* Ta2VCN2 (Amm2): r²SCAN+rVV10 (remark: doubtful: it includes the strain energy of another functional's geometry) E_f -1.0 eV atom⁻¹
* ordered In0.25Ga0.125Al0.625N (P3m1, #156), +0.8% equibiaxial strain in (0001): PET-MAD-S 1.6 (machine-learned potential) volume 12 Å^3/atom
* tantalum tungsten molybdenum carbide (TaWMo2C4) (P-6m2, #187): r²SCAN+rVV10 average DOS within approximately ±0.2 eV of the Fermi level 0.283 states/eV per atom
* WSSe, isolated sheet: PBEsol+SOC computed E_gap 1.5 eV